Simulation summary

When an O atom (of a hydroxyl; neighbours Ga at 1.96 Å (which has 5 O), In at 2.40 Å (6 O), In at 2.53 Å (4 O), In at 2.57 Å (6 O); H at 1.026 Å; 1.03 Å from the defect) at interstitial H (charge -1; as a hydroxyl; nearest metals In at 2.3 Å, Ga at 2.5 Å, In at 2.5 Å, Ga at 2.8 Å and Zn at 3.0 Å) in a-InGaZnO4 obtained at a quenching rate of 3 K ps⁻¹ is calculated with r2SCAN meta-GGA (remark: such values missed their lab check; a learned potential made the glass; metals trap two of the electrons, and in HSE06 such forms are almost never as stable as charge +1), the ¹⁷O quadrupolar coupling constant C_Q is -3.69 MHz and the quadrupolar asymmetry parameter ηQ is 0.51.